* Sr2Au2Bi intermetallic [P4/mbm], Cu substitutional on Au, 1 in 12: r2SCAN density of states within about 0.4 eV of the Fermi level 0.494 states/eV per atom
* Sr2B2S5 [P1], neutral antisite B on the S sublattice (site 3 of 5), 36-atom cell: PBEsol net spin moment of the cell 1 μB, largest spin moment on one atom 0.114 μB
* MgZr2Pt2 intermetallic [P4/mbm], neutral Zr vacancy, 30-atom cell, from the pure elements: r2SCAN formation energy 3.59 eV
* CoNiAs (cobalt nickel arsenide) [Pnma], neutral antisite Ni on the As sublattice, 24-atom cell, from the pure elements: PBEsol formation energy 2.54 eV
* Ca3Cu2Al7 intermetallic [C2/m], (1 0 0) surface, 13.5 Å film: HSE06 density of states within about 0.2 eV of the Fermi level 0.359 states/eV per atom
* CrRuFeGe (chromium ruthenium iron germanide) [R3m], neutral antisite Ru on the Cr sublattice, 32-atom cell, from the pure elements: MACE-MPA-0+D3(BJ) (machine-learned potential) formation energy 0.95 eV
* AgSn intermetallic [I4/m], (1 1 0) surface, 22.5 Å film: mTASK density of states within about 0.2 eV of the Fermi level 0.298 states/eV per atom
* SrMgAu intermetallic [Pnma], (0 1 0) surface, 8.9 Å film: PET-OMat-S (machine-learned potential) surface energy 0.59 J/m²
* SrMgAuAg intermetallic [R3m]: HSE06 density of states within about 0.4 eV of the Fermi level 0.381 states/eV per atom
* Cd3MgS2Se2 [Amm2], neutral S vacancy (next to 2 Cd and 2 Mg), 32-atom cell: DD-RSH-CAM theoretical widest gap near the Fermi level 2.647 eV, theoretical gap between filled and empty levels 2.647 eV
* CoZrBC, slab cut parallel to the (100) plane, about 10 Å thick (on the ordered crystal's own axes), with Fe for the outermost Co: r2SCAN theoretical band gap 0.00 eV
* Sc8Pd4AgHgIn2 [P2/m]: SOGGA volume 19.0 Å³ per atom
* Zr2Ta3C5 [I4/mmm], (110) surface, 9.1 Å film: PBEsol density of states within about 0.2 eV of the Fermi level 0.237 states/eV per atom
* CaSbO4 [P-1], (110) surface, 11.4 Å film: r2SCAN surface energy 0.82 J/m²
* SnSi2Ge3 [Cc], neutral Sn vacancy, 36-atom cell, from the pure elements: LDA (remark: doubtful: it includes the strain energy of another functional's geometry) formation energy 2.92 eV
* AlB2-type ScB2, Lu substitutional on Sc, 1 in 18: PET-MAD-S 1.6 (machine-learned potential) substitution energy 0.51 eV